First-principles data

Crystal & Functional & Remark & Result \\
\hline
V$_8$N(100) on top of Ba$_2$NF(10$\bar{1}$4) & r2SCAN+rVV10 with HSE06 band edges & this method failed a lab check: a barrier's change between two metals on one substrate & electron barrier 0.173 eV; hole barrier 1.67 eV \\
zinc telluride (001)/C$_{49}$-TiSi$_2$ interface & r2SCAN with HSE06 band edges & this method failed a lab check: a barrier's change between two contacts on one III–V crystal; this method failed a lab check: a barrier's change between two nitrides or other such compounds on Si or Ge & electron barrier 1.08 eV; hole barrier 0.878 eV \\
monolayer phosphorene on Bi(0001) & r2SCAN+rVV10 with HSE06 band edges & this method failed a lab check: a barrier's change between two contacts, against spectra & electron barrier 0.501 eV; hole barrier 1.02 eV \\
monolayer SnS on Ta2Se & r2SCAN+rVV10 with HSE06 band edges & this method failed a lab check: a barrier's change between two contacts, against spectra & electron barrier 0.866 eV; hole barrier 1.27 eV \\
Cmcm SrSn(001) on Fm-3m Rb2S(111), fit 2 & r2SCAN+rVV10 with HSE06 band edges & this method failed a lab check: a barrier's change between two metals on one substrate & electron barrier 0.803 eV; hole barrier 2.16 eV \\
Fm-3m Ag(111) on F-43m InAs(110), fit 3 & r2SCAN+rVV10 with HSE06 band edges & this method failed a lab check: a barrier's change between two metals on one substrate & electron barrier -0.255 eV; hole barrier 0.545 eV \\
interface between tungsten(110) and baddeleyite-structured hafnium oxide (001) & r2SCAN+rVV10 with HSE06 band edges & - & electron barrier 1.53 eV \\
Fm-3m Ag(111) on P63/mmc BN(0001) & r2SCAN+rVV10 with HSE06 band edges & this method failed a lab check: a barrier's change between two metals on one substrate & electron barrier 2.54 eV; hole barrier 2.98 eV \\
titanium trialuminide (101) on top of tin dioxide (100), coincidence cell 2 & r2SCAN+rVV10 with HSE06 band edges & this method failed a lab check: a barrier's change between two metals on one substrate & electron barrier -0.387 eV; hole barrier 3.24 eV \\
tungsten carbide (10$\bar{1}$0) on top of Cu$_2$CdSiTe$_4$(001) & r2SCAN+rVV10 with HSE06 band edges & this method failed a lab check: a barrier's change between two metals on one substrate & electron barrier 0.932 eV; hole barrier 0.208 eV \\
sodium(110) on top of cubic cadmium selenide (110) & r2SCAN+rVV10 with HSE06 band edges & this method failed a lab check: a barrier's change between two metals on one substrate & electron barrier 0.0146 eV; hole barrier 1.38 eV \\
HoHg(100) on top of AlInP$_2$(001) [zincblende (100)] & r2SCAN+rVV10 with HSE06 band edges & this method failed a lab check: a barrier's change between two metals on one substrate; 4f levels left out & electron barrier 0.714 eV; hole barrier 1.47 eV \\
Fm-3m Ag(110) on I-42d ZnGeAs2(110) & r2SCAN+rVV10 with HSE06 band edges & this method failed a lab check: a barrier's change between two metals on one substrate & electron barrier 0.746 eV; hole barrier 0.276 eV \\
Fm-3m Pd(111) on Fm-3m Rb2Se(111) & r2SCAN+rVV10 with HSE06 band edges & this method failed a lab check: a barrier's change between two metals on one substrate & electron barrier -0.000894 eV; hole barrier 2.63 eV \\
rhodium(100) on top of strontium molybdate (001) & r2SCAN+rVV10 with HSE06 band edges & this method failed a lab check: a barrier's change between two metals on one substrate & electron barrier 1.27 eV; hole barrier 3.91 eV \\
silver(110) on top of CaPtO$_3$(110) & r2SCAN+rVV10 with HSE06 band edges & this method failed a lab check: a barrier's change between two metals on one substrate & electron barrier 2.17 eV; hole barrier 0.938 eV \\